DFT results

[HSE06 ΔSCF on r²SCAN geometries] a-InGaZnO4 at a low density of 4.75 g/cm³, In atom (with a share of the trapped electrons; neighbours O at 2.15, 2.25, 2.50 and 2.52 Å; nearest metal Zn at 2.70 Å; 2.47 Å from the defect) at an O vacancy holding one H (charge -1; as H on metal; the missing O was bonded to 1 In, 1 Ga and 1 Zn; nearest metals Zn at 1.6 Å, Ga at 2.0 Å, In at 2.5 Å, Ga at 3.2 Å and Zn at 3.7 Å) (remark: not checked against measurements; a learned potential made the glass; metals trap two of the electrons, and in HSE06 such forms are almost never as stable as charge +1; without the cell's charged background, about 0.2 eV higher per unit of positive charge): In 3d BE shift vs. mean In BE of the defect-free film = -0.56 eV